DFT results

Cl18 Lu1 Nb6 (R-3, no. 148)
functional: r2SCAN+rVV10
volume per atom: 24.7 Å3/atom

Al1 Au3 V1 (P-1, no. 2)
functional: r2SCAN meta-GGA
V-site field-gradient asymmetry parameter: 0.20

Sb19S81 glass
functional: r2SCAN with HSE06's shift
calculated optical band gap (Tauc): 2.165 eV
refractive index at 1550 nm: 2.316

P2 Pt1 Rb4 (R-3m, no. 166)
functional: r2SCAN+rVV10 shifted to the HSE06 gap
direct-transition absorption coefficient α(589 nm): 28 per μm

Ca3N2 (C2/m), electrons
functional: r2SCAN with spin–orbit coupling
maximum power factor divided by relaxation time at 300 K: 7.0 ×10¹⁰ W/(m K² s)
maximum power factor divided by relaxation time at 600 K: 15 ×10¹⁰ W/(m K² s)
maximum power factor divided by relaxation time at 900 K: 24 ×10¹⁰ W/(m K² s)

amorphous Ba0.9La0.1O1.05 on GaN
functional: r2SCAN meta-GGA
remark: a learned potential made the glass
density of the dielectric: 5.246 g cm⁻³
high-frequency dielectric constant of the insulator: 3.709

Ba2 Mn1 O6 Sb1 (I4/mmm, no. 139)
functional: r2SCAN with spin–orbit coupling
m_orb(Mn) for M ∥ c: -0.025 μB
Mn orbital moment for magnetization along the a axis: -0.004 μB

Ba1 Ce2 Cu1 Se5 (I4/mcm, no. 140)
functional: r2SCAN+rVV10
electron occupation of the 5p subshell per barium atom: 6.0
barycentre of the filled part of the Ba 5p band referenced to the valence band edge Ev: -13.02 eV
electron occupation of the 5d subshell per cerium atom: 2.0
electron occupation of the 4f subshell per cerium atom: 1.1
barycentre of the filled part of the Ce 4f band referenced to the valence band edge Ev: -0.66 eV
electron occupation of the 3d subshell per copper atom: 9.7

SrLa2Au6 (P6/mmm)
functional: r2SCAN meta-GGA
magnitude of CQ(La): 5.28 MHz
highest-frequency La NQR line: 1.13 MHz
gold electric field gradient (Vzz): 32.6 ×10²¹ V/m²
Au-site field-gradient asymmetry parameter: 0.38
magnitude of CQ(Au): 431 MHz
highest-frequency Au NQR line: 220 MHz

Mn1 Ni2 Pd9 (P4/mmm, no. 123)
functional: r2SCAN with spin–orbit coupling
m_orb(Mn) for M ∥ c: 0.014 μB
Mn orbital moment for magnetization along the a axis: 0.015 μB

Co4 Ga6 La1 (P-6m2, no. 187)
functional: r2SCAN meta-GGA
lanthanum electric field gradient (Vzz): -8.06 ×10²¹ V/m²
La-site field-gradient asymmetry parameter: 0.02
magnitude of CQ(La): 40.2 MHz
highest-frequency La NQR line: 8.60 MHz

Cu5 Pt1 Sc6 (Cmmm, no. 65)
functional: r2SCAN meta-GGA
platinum electric field gradient (Vzz): -3.61 ×10²¹ V/m²
Pt-site field-gradient asymmetry parameter: 0.58

Ba3 O9 Sb2 Sr1 (P-1, no. 2), lanthanum incorporated on the barium sublattice (La(Ba)), site 2i at 0.01 1.0 0.25, in the growth that favours it most
functional: r2SCAN with HSE06 band edges
formation energy in the +1 charge state with the Fermi level at the valence band maximum: -2.15 eV
formation energy in the -1 charge state with the Fermi level at the valence band maximum: 5.76 eV

PdAu2Zn2 (R-3m), 197Au Mössbauer spectrum
functional: r2SCAN meta-GGA
gold quadrupole splitting Δ: -0.09 mm/s
gold electric field gradient (Vzz): -0.83 ×10²¹ V/m²
Au-site field-gradient asymmetry parameter: 0.01

At1 F1 Hg1 (P-1, no. 2)
functional: r2SCAN+rVV10
mercury electric field gradient (Vzz): -25.9 ×10²¹ V/m²
Hg-site field-gradient asymmetry parameter: 0.16
magnitude of CQ(Hg): 242 MHz
highest-frequency Hg NQR line: 122 MHz

B-tantalum(V) oxide, arsenic incorporated on the oxygen sublattice (As(O)), site 8f at 0.11 0.45 0.97, in the growth that favours it most
functional: r2SCAN with HSE06 band edges
remark: further charges may be stable
formation energy in the +1 charge state with the Fermi level at the valence band maximum: 0.90 eV